DFT results

We ran r2SCAN on Bi<sub>2</sub>InNaO<sub>6</sub> (P3) and found that its calculated dE_g/d ln V is -3.87 eV, its pressure coefficient of the energy gap (dE_g/dp) is 38.0 meV per GPa and its calculated change in the minimum direct gap per unit volumetric strain is -3.69 eV.
When stannite CuInMn<sub>2</sub>Se<sub>4</sub> is calculated with r2SCAN, the calculated dE_g/d ln V is -3.05 eV, the pressure coefficient of the energy gap (dE_g/dp) is 54.1 meV per GPa, the calculated change in the minimum direct gap per unit volumetric strain is -3.08 eV and the increase in the magnetic moments when the cell volume grows by 1% is 0.22 %.
When AgCs<sub>3</sub>Ge<sub>4</sub> (Pmmn) is calculated with r2SCAN, the calculated dE_g/d ln V is 0.66 eV, the pressure coefficient of the energy gap (dE_g/dp) is -40.4 meV per GPa and the calculated change in the minimum direct gap per unit volumetric strain is 0.55 eV.
We ran r2SCAN on Br<sub>3</sub>Li<sub>5</sub>O (Immm) and found that its calculated dE_g/d ln V is -3.75 eV, its pressure coefficient of the energy gap (dE_g/dp) is 114.3 meV per GPa and its calculated change in the minimum direct gap per unit volumetric strain is -3.64 eV.
When AlAs<sub>2</sub>Cs<sub>2</sub>Li (Ibam) is calculated with r²SCAN+rVV10, the calculated dE_g/d ln V is 1.64 eV, the pressure coefficient of the energy gap (dE_g/dp) is -69.8 meV per GPa and the calculated change in the minimum direct gap per unit volumetric strain is 1.83 eV.